DFT results

| compound | space group | case | method | V/N [Å3/atom] |
|---|---|---|---|---|
| In2AlPAs2 | P3m1 | pressure: 6 GPa | MS1 | 23.9 |